La<sub>4</sub>NiIr (C2/m, No. 12) by DFT (r2SCAN) => heat of formation -0.4 eV/atom
V<sub>12</sub>Ga<sub>3</sub>Si (Pmmm, No. 47) by DFT (r2SCAN) => V<sub>zz</sub>(Si) -0.80 ×10²¹ V/m², EFG asymmetry (Si) 0.73
Ba<sub>5</sub>Au<sub>4</sub>In (P4/mmm, No. 123) by DFT (r2SCAN) => DOS at the Fermi level (SOC included) 0.79 per eV per atom
MnRuRhSb (F-43m, No. 216), 121Sb Mössbauer effect by DFT (r2SCAN) => Sb Mössbauer isomer shift with respect to InSb 3.67 mm/s, electric quadrupole interaction parameter eQV_zz for antimony 0.00 mm/s
Hg<sub>3</sub>(BO<sub>3</sub>)<sub>2</sub> (mercury(II) orthoborate) (R-3c, No. 167) by r²SCAN+rVV10 => mean Bader basin volume V<sub>Bader</sub> of Hg 20.2 Å3, mean Bader basin volume V<sub>Bader</sub> of B 1.6 Å3, mean Bader basin volume V<sub>Bader</sub> of O 13.7 Å3
Sr<sub>2</sub>CaPd<sub>6</sub>PtB<sub>2</sub> (R-3m, No. 166) by DFT (r2SCAN) => B<sub>0</sub> 110 GPa
Cs<sub>3</sub>MoCl<sub>6</sub> (P-31c, No. 163) by r²SCAN+U+rVV10 => net magnetic moment μ 0.3 μB per atom
Sc3Zr2Zn (P4/mmm) by DFT (r2SCAN) => largest spin magnetic moment in an atom-centered sphere 0.36 Bohr magnetons